DFT results

- C dangling bond (backed by three C) near the interface of SiO2 on diamond(111), 0.8 Å into the diamond from interface 2, total charge 0, reaction: C• + H2 → C-H + H: LC-ωPBE (remark: one path at one site in one model; not checked against measurements) forward barrier height 0.15 eV, reverse reaction barrier 0.46 eV, reaction energy (negative = exothermic) -0.32 eV
- InGaZnO4 in the amorphous state, 13 non-hydroxyl O atoms (those within 4 Å of the defect) at interstitial H (charge -1; as a hydroxyl; nearest metals Ga at 2.4 Å, Ga at 2.5 Å, Ga at 2.7 Å, In at 2.8 Å and Ga at 2.9 Å): r2SCAN (remark: not checked against measurements; a learned potential made the glass; it may ionize in a larger cell; metals trap two of the electrons, and in HSE06 such forms are almost never as stable as charge +1; without the cell's charged background, about 0.2 eV higher per unit of positive charge) average defect-induced change in the initial-state O 1s binding energy of the same atoms 0.02 eV
- (101) face of α-cristobalite (SiO2) bearing 4.9 OCH3 groups per square nanometer, reaction OMe* + SiMe3(NMe2) → NMe2* + SiMe3(OMe) (SiMe3(NMe2) = (dimethylamino)trimethylsilane), 1.63 nm² cell, gas at 10 Pa: transition-state theory on optB88-vdW//r2SCAN+rVV10 (remark: r2SCAN+rVV10 missed its lab check on sticking probabilities; a lower, reacted state exists) log10 of the net turnover frequency in s⁻¹ at 150 °C, neglecting competing reactions -20.4, log10 of the net turnover frequency in s⁻¹ at 250 °C, neglecting competing reactions -17.4, log10 of the net turnover frequency in s⁻¹ at 350 °C, neglecting competing reactions -15.3, log10 of the net turnover frequency in s⁻¹ at 450 °C, neglecting competing reactions -13.8
- the reaction RhF5* → RhF4* + F* on Si-terminated MnP-type RhSi(011) (axes b < a < c): harmonic transition-state theory on RPBE//rev-vdW-DF2 (remark: the saddle is mainly another motion than the bond's breaking; further bonds break past the saddle) log10 of the forward rate constant in s⁻¹ at 200 °C 11.6, log10 of the forward rate constant in s⁻¹ at 300 °C 11.7, log10 of the forward rate constant in s⁻¹ at 400 °C 11.8, log10 of the reverse rate constant in s⁻¹ at 300 °C, per site at unit coverages -7.8
- non-crystalline In-Zn oxide of metal composition In:Zn = 1:1, Zn atom (bonded to 4 O; 3.36 Å from the defect) at an O vacancy (charge 0; the missing O was bonded to 1 In and 3 Zn; nearest metals Zn at 1.5 Å, Zn at 1.7 Å, Zn at 1.7 Å, Zn at 2.7 Å and In at 3.0 Å): r2SCAN (remark: such values missed their lab check; a learned potential made the glass; it may ionize in a larger cell; includes a lasting rearrangement of the glass; the sign means little, as η is near 1) ⁶⁷Zn quadrupole coupling constant (C_Q) -17.5 MHz, EFG asymmetry parameter η 0.97
- Si dangling-bond site (backing atoms Si, Si, O) with incorporated fluorine in the vicinity of the interface of HfO2 with (001)-oriented Si, 0.6 Å into the Si from interface 2, the lower (001) face of Si against HfO2: r2SCAN (remark: one site in one model; the site was built around H, so may be tight; a lower structure may be missing; not checked against measurements) energy of the passivation reaction with respect to free F2 molecules, for a Fermi level at the center of the Si bandgap (negative values exothermic) -5.47 eV, energy of passivation by HF with elimination of 1/2 H2 (EF midway between the Si VBM and CBM, negative if exothermic) -2.65 eV
- PbPt2O4 (P-1), r2SCAN structure, axes a < b < c: LAK + Boltzmann transport with a constant mean free path (remark: the same calculation in r2SCAN missed its lab check; so anisotropic that a polycrystal's value can lie far from the mean) nH(295 K) from the magnitude of the mean Hall coefficient 2.39 ×10²² cm⁻³, μH/λ at 295 K (mean free path λ in nm) 0.912 cm² V⁻¹ s⁻¹
- mixed adlayer of H2S, SH and H on sphalerite-structure ZnS(110), formed by adsorbing one molecule per top-layer Zn and dissociating a third of the molecules, band of the wag of SH2 bonded to Zn (mixed with the bend of SH bonded to Zn; rock of SH2 bonded to Zn; the higher in wavenumber of 2 such; one mode per cell), 1.2 nm² cell: r2SCAN+rVV10 harmonic frequency 623 cm⁻¹, ν̃_harm with H replaced by ²H 450 cm⁻¹
- gas-phase dissociative ionization e⁻ + AlCl2(NMe3) → AlCl(NMe3) + Cl⁺ + 2 e⁻: PBE0-D3(BJ)//ωB97X-D3(BJ) (remark: not checked against measurements) 0 K thermochemical limit for the reaction 16.83 eV
- cristobalite-like GeSe2 (I-42d), Si(Se) defect: r2SCAN+rVV10 N_unpaired (q = +2) 0.0, N_unpaired (q = +1) 1, N_unpaired (q = 0) 0.0, N_unpaired (q = -1) 1, N_unpaired (q = -2) 0.0, local magnetic moment on the Si atom in charge state +1, within its PAW sphere 0.20 μB
- the reaction CpH* → (Cp)* + H* on Si-terminated TiSi(210) (axes b < c < a): harmonic transition-state theory on RPBE//rev-vdW-DF2 (remark: the saddle is mainly another motion than the bond's breaking; the reactant is unbound in this method, so this means little) log10 of the forward rate constant in s⁻¹ at 200 °C 11.5, log10 of the forward rate constant in s⁻¹ at 300 °C 11.8, log10 of the forward rate constant in s⁻¹ at 400 °C 12.0
- freestanding (101)-oriented tetragonal ZrO2 (P42/nmc) thin film with a thickness of 5 cation layers, indexed on a 3.6 × 3.6 × 5.2 Å cell, with 2 × (O replaced by NH) on each face per 45 Å² cell: r2SCAN on r2SCAN+rVV10 geometries (remark: not checked against measurements) surface energy γ (mean of both faces, relative to the crystal and free NH3 and H2O at 0 K) 1.98 J/m2, relative energy ΔE with the bulk m-phase (P21/c) and isolated NH3 and H2O at 0 K as reference states 641.9 meV per cation, bulk energy difference ΔE, parent phase minus monoclinic (P21/c) phase 79.8 meV per cation, reaction energy relative to the bare film per O replaced by NH, with NH3 consumed and H2O released (negative if favorable) 1.053 eV
- gaseous RuMeF3, name: trifluoro(methyl)ruthenium: r2SCAN-D4//ωB97X-D3(BJ) (remark: not checked against measurements; a ground state's spin is unsure; lacks the spin-orbit correction) AIE (cation rearranges) 10.19 eV
- MgO (Fm-3m), vacancy of O, charge +1, spin 1/2, about Oh symmetry, nucleus: O with 6 Mg at 2.09 to 2.11 Å, 4.65 Å from the atom with the most spin, mean of 12 alike: HSE06 isotropic ¹⁷O hyperfine constant A_iso -1.09 MHz, b(¹⁷O) in A∥ = a + 2b -0.12 MHz, ¹⁷O quadrupole coupling constant -0.06 MHz, spin-up minus spin-down electron count in the atom's Voronoi cell 0.001 electrons
- free-standing Hf0.5Zr0.5O2 slab (parent phase: monoclinic P21/c, orientation: (111), cation layers: 5), Hf and Zr in alternate planes, with 1 NH3 taken up on each face per 49 Å² cell: r2SCAN on r2SCAN+rVV10 geometries (remark: not checked against measurements; sensitive to the arrangement of H) absolute vacuum-level difference between the two surfaces 0.02 eV
- Si(111), with one H on each top Si atom, etch step (*Si)SiF3 + H2O(g) → *SiH + SiF3(OH)(g) (H2O breaking the last Si-Si back bond; once the site has reacted with 2 HF), 1.15 nm² cell: HSE06-D3(BJ)//r2SCAN+rVV10 (remark: not checked against measurements) ΔE_ads before reaction (negative if bound) -0.19 eV, net reaction energy including product desorption, relative to the separated reactants -1.22 eV, ΔE from separated reactants to adsorbed products, prior to desorption -1.63 eV, desorption energy (E_des) of the gas-phase product 0.40 eV
- gas-phase dissociation SnH2(iPr)⁻ → SnH(iPr) + H⁻: ωB97M-V//ωB97X-D3(BJ) (remark: not checked against measurements) D(0 K) 3.06 eV
- gaseous ZrOF⁺, singlet, cation of: fluorooxozirconium: ωB97X-D3(BJ) interatomic distance d(Zr-O) 1.682 angstrom, interatomic distance d(Zr-F) 1.865 angstrom, F–Zr–O angle 107 deg
- amorphous Zn2SiO4, reaction Zn-O + H2O → Zn-OH + H-O of one molecule with one Zn-O bond, at one 2.09 Å bond picked for a low product, with the attacked Zn bonded to 4 O, and the leaving O to 1 Si and 2 Zn at angles of 97° and 137° to the bond: r2SCAN+rVV10 (remark: this method missed its lab check on reaction energies; a learned potential made the glass; other bonds change too; the search is unsure in glasses with a metal; includes a settling of the glass itself) ΔrE relative to the infinitely separated molecule and glass, negative if exoergic -1.61 eV
- gas-phase reaction NH2Cl → NH2 + Cl: a collision-limit estimate on CCSD(T)//PBE0-D3(BJ) (remark: not checked against measurements) upper-bound log10 k(p→∞) at 200 °C, with k in s⁻¹ -10.9, upper-bound log10 k(p→∞) at 300 °C, with k in s⁻¹ -6.1, upper-bound log10 k(p→∞) at 400 °C, with k in s⁻¹ -2.8
- alpha-Al2O3 (R-3c), Mg on Al's site next to interstitial H, charge -1, spin 1/2, about C3 symmetry, nucleus: Al with 6 O at 1.86 to 1.98 Å, 3.66 Å from the atom with the most spin, mean of 3 alike: DD-PBE0 on HSE06 geometries (remark: this charge is never the stable one) ²⁷Al nuclear quadrupole coupling constant (NQCC) 2.10 MHz, spin-up minus spin-down electron count in the atom's Voronoi cell 0.002 electrons
- polar orthorhombic (Pca21) ZrO2 with Ge on 3.12% of the cation sites, stress-free, one quasi-random Zr31GeO64 cell, uniform polarization reversal with the polar and spacer layers swapping roles: PBEsol (remark: the same calculation in r2SCAN+rVV10 missed its lab check; real films switch at far lower fields) Ec,int from the path's maximum slope, forward direction 9.0 MV/cm, intrinsic Ec from the steepest slope of the path (backward) 9.0 MV/cm
- gaseous In(OEt)3, name: triethoxoindium: B2GP-PLYP-D3(BJ)//ωB97X-D3(BJ) (remark: not checked against measurements) vertical ionization energy 9.71 eV, AIE 8.73 eV, AEA 1.43 eV, anion vertical detachment energy 2.68 eV
- bulk In2O3 (Ia-3), etch reaction 1/2 In2O3(s) + 3 HCl(g) + 2 CO(g) → InCl3(CO)2(g) + 1.5 H2O(g): r2SCAN+rVV10 overall ΔE per removed atom -0.79 eV
- vacant O site near the boundary between non-crystalline Al2O3 and non-crystalline InGa3Zn2O8, 4.0 Å into the amorphous InGa3Zn2O8 from interface 1, at a site bonded to 2 Ga + 1 In: TASK (remark: one site in one model; a metastable level in HSE06; the glass itself may hold the carrier; a nearby site is lower; a lower state of another sort isn't counted; not converged with the cell's size; a lower structure may be missing; the same calculation in HSE06 missed its lab check) defect level (+2/+1) above EV of a-InGa3Zn2O8 1.93 eV
- interstitial Mo solute atom in amorphous Si:H with c_H = 10 at.%, Fermi level at mid-gap: r2SCAN (remark: not checked against measurements; a learned potential made the glass; no lower charge was tried) energetically favoured charge state 0.00 e
- reaction Cu(CH3N(CH3)CH2C(CH3)O)(dmap)* → Cu(dmap)* + CH3N(CH3)CH2C(CH3)O* on Cu(111), dmap: 1-dimethylamino-2-propoxide: harmonic transition-state theory on optB88-vdW//rev-vdW-DF2 (remark: the same calculation in rev-vdW-DF2 missed its lab check on barriers; no saddle was found on the path) log10 of the forward rate constant in s⁻¹ at 200 °C 11.2, log10 of the forward rate constant in s⁻¹ at 300 °C 11.6, log10 of the forward rate constant in s⁻¹ at 400 °C 11.9, log10 of the reverse rate constant in s⁻¹ at 300 °C, per site at unit coverages 13.1
- the gas-phase dissociative ionization e⁻ + SiH2F2 → SiH2F⁺ + F + 2 e⁻: CCSD(T)//ωB97X-D3(BJ) (remark: not checked against measurements) 0 K thermochemical limit for the reaction 14.90 eV
- Ti + Ge system (two neutral atoms in free space), lowest electronic state found, classical scattering by the repulsive part of the potential, by centre-of-mass energy: scalar-relativistic MP2 (remark: not checked against measurements; less sure, as one determinant describes the pair poorly) transport cross section at 100 eV 3.70 Å², transport cross section at 300 eV 2.22 Å², transport cross section at 1000 eV 1.11 Å², transport cross section at 3000 eV 0.566 Å²
- gas-phase dissociative ionization e⁻ + InMe3(OMe2) → InMe2(OMe2) + CH3⁺ + 2 e⁻: ωB97M-V//ωB97X-D3(BJ) (remark: not checked against measurements) 0 K thermochemical limit for the reaction 12.59 eV
- polar orthorhombic (Pca21) Hf0.5Zr0.5O2 with Sc on 6.25% of the cation sites and compensating vacancies on 1.56% of the O sites, (001) film at -3% biaxial strain, one quasi-random Hf15Zr15Sc2O63 cell: PBEsol (remark: not checked against measurements) a 5.076 angstrom, cell length b 4.883 angstrom, unit-cell parameter c 5.174 angstrom
- bilayer of H-WSTe (Te-W-S from the bottom) on MoSe2 in AbA AcA stacking, sites lettered from the bottom, anions in capitals, strained to a common lattice: rev-vdW-DF2 (remark: not checked against measurements) potential step (top vacuum minus bottom vacuum) -1299.8 mV